Calculated properties

Within PET-OMat-S (machine-learned potential), VFeO3 (R3c, #161) (remark: doubtful: the result may have an error that comes from the set-up or the analysis) is found to have a highest zone-center phonon frequency of the computed cell of 670.9 cm⁻¹.
InAuZrCl6 (P3m1, #156) was studied in SevenNet-l3i5 (machine-learned potential) (remark: doubtful: it relaxed to a cell whose proportions differ from the given one's by over 8%), where its highest zone-center phonon frequency of the computed cell equals 314.4 cm⁻¹ and its In2ZrCl6–Au2ZrCl6 mixing energy (P-3m1 endmembers as reference) equals -5.571 meV atom⁻¹.
LiAg5Sb2O8 (P-4, #81) was studied in MACE-MPA-0 (machine-learned potential), where its highest zone-center phonon frequency of the computed cell equals 633.0 cm⁻¹.
BaLa2Ca3 (P4/mmm) was studied in PET-OMat-S (machine-learned potential), where its highest zone-center phonon frequency of the computed cell equals 154.3 cm⁻¹.
CdS (C2, #5) was studied in r2SCAN+D3(BJ) (remark: doubtful), where its highest zone-center phonon frequency of the computed cell equals 285.4 cm⁻¹.
CsVOBr2Cl2 (C2) was studied in r²SCAN, where its highest zone-center phonon frequency of the computed cell equals 1067 cm⁻¹.
K2BiF6 (P-3m1, #164) was studied in AM05, where its highest zone-center phonon frequency of the computed cell equals 460.8 cm⁻¹.
Mg2CdZnSe4 (Pmm2, #25) was studied in r²SCAN, where its highest zone-center phonon frequency of the computed cell equals 293.8 cm⁻¹.
Rh2GaSi2 (C2/m, #12) was studied in PET-MAD-S 1.6 (machine-learned potential), where its highest zone-center phonon frequency of the computed cell equals 394.9 cm⁻¹.
Within PBEsol, BaMg2SeS2 (Immm, #71) is found to have a highest zone-center phonon frequency of the computed cell of 316.2 cm⁻¹ and a BaMg2S3–BaMg2Se3 mixing energy (Immm endmembers as reference) of -9.398 meV atom⁻¹.
Within PBEsol, SrLuCuS3 (Cmcm, #63) is found to have a highest zone-center phonon frequency of the computed cell of 306.8 cm⁻¹.
TaV3O10 (P1, #1) was studied in r²SCAN, where its highest zone-center phonon frequency of the computed cell equals 989.5 cm⁻¹ and its Ta2O5–V2O5 mixing energy (C2/c endmembers as reference) equals 6.796 meV atom⁻¹.
Ba2CaScSb2 (P-4m2, #115) was studied in PBEsol, where its highest zone-center phonon frequency of the computed cell equals 213.5 cm⁻¹ and its BaCaSb–BaScSb mixing energy (P4/nmm endmembers as reference) equals 50.08 meV atom⁻¹.
Within r²SCAN, Na2S (Pnma) is found to have a highest zone-center phonon frequency of the computed cell of 261.4 cm⁻¹.
HfSnPtSeS5 (P1) was studied in r2SCAN+rVV10, where its highest zone-center phonon frequency of the computed cell equals 336.4 cm⁻¹.
Be4SeS3 (Amm2) was studied in r²SCAN, where its highest zone-center phonon frequency of the computed cell equals 609.0 cm⁻¹ and its BeS–BeSe mixing energy (P42/mnm endmembers as reference) equals 11.17 meV atom⁻¹.
Within SevenNet-l3i5 (machine-learned potential), Fe2Ni (C2/m) is found to have a highest zone-center phonon frequency of the computed cell of 257.4 cm⁻¹.
YIn3O6 (R3, #146) was studied in HSEsol, where its highest zone-center phonon frequency of the computed cell equals 626.1 cm⁻¹ and its In2O3–Y2O3 mixing energy (R-3c endmembers as reference) equals 12.39 meV atom⁻¹.
Within PBE0, LiAg2NbSe2S2 (P2, #3) is found to have a highest zone-center phonon frequency of the computed cell of 438.0 cm⁻¹ and a LiAg2NbSe4–LiAg2NbS4 mixing energy (P-42m endmembers as reference) of -2.261 meV atom⁻¹.
Zn2SnSiAs4 (I-4, #82) was studied in PBEsol, where its highest zone-center phonon frequency of the computed cell equals 371.3 cm⁻¹.
Within r²SCAN, ordered Mo0.5W0.5O2 (P4/mmm, #123) is found to have a highest zone-center phonon frequency of the computed cell of 705.3 cm⁻¹ and a highest spin moment of any atom of 1.504 Bohr magnetons.
LaPtBr (P-3m1, #164) was studied in PET-OMat-S+D3(BJ) (machine-learned potential), where its highest zone-center phonon frequency of the computed cell equals 176.3 cm⁻¹.
NbW3 (Pm-3n, #223) was studied in MACE-MPA-0 (machine-learned potential), where its highest zone-center phonon frequency of the computed cell equals 213.3 cm⁻¹ and its ΔH_mix from the Pm-3n end members W and Nb equals 77.92 meV atom⁻¹.
Within PET-OMat-S (machine-learned potential), Ta2Rh3Au (Pm, #6) is found to have a highest zone-center phonon frequency of the computed cell of 225.2 cm⁻¹ and a TaRh2–TaAu2 mixing energy (Cmcm endmembers as reference) of -8.722 meV atom⁻¹.